Simulation summary

HSE06 hybrid DFT predicts that antisite Zn on the Ga sublattice neighboring antisite Zn on the Ga sublattice in InGaZnO4 [P2/m] (Ga and Zn ordered in rows, charge 0, spin 1, about C2h symmetry, nucleus: O with 1 Ga at 1.88 Å and 3 Zn at 1.95 to 2.20 Å, 2.8 Å from the atom with the most spin, mean of 4 alike) has a principal ¹⁷O hyperfine value (smallest in size) of 1.01 MHz, a principal ¹⁷O hyperfine value (middle in size) of 1.08 MHz, a principal ¹⁷O hyperfine value (largest in size) of -7.95 MHz and a core-polarization part of the isotropic ¹⁷O hyperfine coupling of 2.31 MHz.
HSE06 hybrid DFT gives Hf-site Mg in baddeleyite-type HfO2 (charge -1, spin 1/2, about C1 symmetry, nucleus: O with 2 Hf at 1.98 to 2.06 Å and 1 Mg at 2.02 Å, 2.78 Å from the atom with the most spin) (remark: this charge is never the stable one) a principal ¹⁷O hyperfine value (smallest in size) of -1.15 MHz, a principal ¹⁷O hyperfine value (middle in size) of -1.20 MHz, a principal ¹⁷O hyperfine value (largest in size) of -12.8 MHz and a core-polarization part of the isotropic ¹⁷O hyperfine coupling of 3.00 MHz.
HSE06 hybrid DFT predicts that Cu on Hf's site in HfZrO4 [Pc] (polar orthorhombic phase, Hf and Zr in alternate (001) planes, charge +1, spin 2, about C1 symmetry, nucleus: O with 1 Cu at 1.98 Å, 2 Zr at 2.14 to 2.34 Å and 1 Hf at 2.24 Å, 1.98 Å from the atom with the most spin) (remark: this charge is never the stable one; a lower, rearranged state exists) has a principal ¹⁷O hyperfine value (smallest in size) of -5.81 MHz, a principal ¹⁷O hyperfine value (middle in size) of -6.08 MHz, a principal ¹⁷O hyperfine value (largest in size) of -31.2 MHz and a core-polarization part of the isotropic ¹⁷O hyperfine coupling of 6.96 MHz.
HSE06 hybrid DFT predicts that O-site Se in low quartz (SiO2) (charge -1, spin 1/2, about C1 symmetry, nucleus: O with 2 Si at 1.58 to 1.67 Å, 1.67 Å from the atom with the most spin) (remark: this charge is never the stable one) has a principal ¹⁷O hyperfine value (smallest in size) of -20.8 MHz, a principal ¹⁷O hyperfine value (middle in size) of -21.1 MHz, a principal ¹⁷O hyperfine value (largest in size) of -25.7 MHz and a core-polarization part of the isotropic ¹⁷O hyperfine coupling of 0.38 MHz.
HSE06 hybrid DFT predicts that N on O's site in wurtzite ZnO [P63mc] (charge +1, spin 1, about C1 symmetry, nucleus: O with 4 Zn at 1.95 to 1.99 Å, 3.17 Å from the atom with the most spin) (remark: this charge is never the stable one) has a principal ¹⁷O hyperfine value (smallest in size) of 0.69 MHz, a principal ¹⁷O hyperfine value (middle in size) of 0.87 MHz, a principal ¹⁷O hyperfine value (largest in size) of -9.30 MHz and a core-polarization part of the isotropic ¹⁷O hyperfine coupling of 2.71 MHz.
HSE06 hybrid DFT predicts that Zr-site La in monoclinic ZrO2 [P21/c] (charge +2, spin 3/2, about C1 symmetry, nucleus: O with 3 Zr at 2.09 to 2.27 Å and 1 O at 2.31 Å, 5.33 Å from the atom with the most spin) (remark: a lower, rearranged state exists) has a principal ¹⁷O hyperfine value (smallest in size) of 3.84 MHz, a principal ¹⁷O hyperfine value (middle in size) of 4.33 MHz, a principal ¹⁷O hyperfine value (largest in size) of -63.2 MHz and a core-polarization part of the isotropic ¹⁷O hyperfine coupling of 19.4 MHz.
HSE06 hybrid DFT predicts that C on O's site next to a vacancy of O in α-Al2O3 [R-3c] (charge -1, spin 1/2, about C1 symmetry, nucleus: O with 4 Al at 1.86 to 1.97 Å, 1.86 Å from the atom with the most spin) has a principal ¹⁷O hyperfine value (smallest in size) of -17.2 MHz, a principal ¹⁷O hyperfine value (middle in size) of -17.3 MHz, a principal ¹⁷O hyperfine value (largest in size) of -28.0 MHz and a core-polarization part of the isotropic ¹⁷O hyperfine coupling of 2.44 MHz.